compound; symmetry; method; NN Mn–Pt separation [Å]; first-neighbor distance r(Pt–Pt) [Å]
hexagonal MnPt3; P6_3/mmc; DFT-r2SCAN; 2.76; 2.76